Simulation summary

When rhombohedral AlCo3Y2 in R-3m is calculated with HSE06, the volume is 15.6 Å³/atom.
When Sn3P4 in P-43m is calculated with r2SCAN, the volume is 25.2 Å³/atom.
We ran r2SCAN+D3(BJ)-ATM on trigonal Ta2SrBa3S9 in P-3m1 and found that its volume is 26.9 Å³/atom.
When tetragonal Al3MgBa in I-4m2 (+2% uniaxial strain along [100]) is calculated with MS-PBEl, the volume is 25.7 Å³/atom.
We ran WC on rhombohedral ordered Si0.5Ge0.5 in R-3m and found that its volume is 21.4 Å³/atom.
We ran HSE06 on monoclinic Pt4LaCa in C2/m and found that its volume is 22.3 Å³/atom.
When monoclinic Ni2TiHfSi8 in P2/m is calculated with PBEsol, the volume is 14.9 Å³/atom.
When tetragonal Zn2AgY3 in P4/mmm is calculated with r2SCAN+SOC, the volume is 23.0 Å³/atom.